First-principles data

## tetragonal GdOBr in P4/nmm, -3% biaxial strain in (001), no Poisson relaxation
SevenNet-l3i5+D3(BJ) (machine-learned potential) results
lowest optical phonon at the zone centre (negative if imaginary): 87.04 cm⁻¹

## rock-salt NbC in Fm3̄m, using the NbN cell parameters
WC results
remark: without LO-TO splitting
highest zone-center phonon: 587 cm⁻¹
measured: unstrained NbC (Fm-3m): zone-centre TO phonon = 17 THz (zone-centre optical mode, TO and LO not distinguished)

## GaSe, sheet, +1.6% uniaxial strain along a shortest lattice vector, other dimensions held
GGA-PBEsol results
lowest optical phonon at the zone centre (negative if imaginary): 53.16 cm⁻¹

## Fe₂SbPSe₆, free-standing 2D crystal
GGA-PBE results
density of states within about 0.2 eV of the Fermi level: 0.834 states/eV per atom
spin polarisation near the Fermi level: -78.28 %
largest spin moment on one atom: 0.823 μB

## tetragonal Cd₂SSe in P4̄m2
r²SCAN+rVV10 results
hole mass (harmonic mean over directions): 0.291 m_e
shear modulus (Hill average): 15.19 GPa
Young's modulus (Hill average): 41.95 GPa
elastic constant C11: 85.22 GPa
elastic constant C12: 38.49 GPa

## monoclinic GePb₃C₆ in Cm
PET-MAD-S 1.6 (machine-learned potential) results
formation energy: 1.0 eV per atom

## TaS2, sheet
GGA-PBEsol results
lattice constant a: 3.330 Å
mean distance to the nearest neighbour: 2.461 Å
height between the outermost atoms: 3.071 Å

## monoclinic ScYGaN₃ in C2/c
optB88-vdW results
theoretical band gap: 1.0 eV

## Na3H6TaO7 in R3, +0.8% biaxial strain in the (0001) plane
GGA-PBE results
electron effective mass: 0.55 electron masses

## Nb3I8, sheet
r²SCAN results
remark: doubtful: the average over energy may be far from the value at the Fermi level itself, and can even change the other way
density of states within about 0.2 eV of the Fermi level: 0.490 states/eV per atom

## YSc6N7 in C2/m, +1% biaxial strain in the (010) plane
GGA-PBE results
volume: 12 Å³ per atom

## monoclinic InGaO₃ in C2/m
HSE06@PBE results
theoretical band gap: 3.0 eV
measured: band gap = 3.3 eV (β-Ga2O3 type, approximate)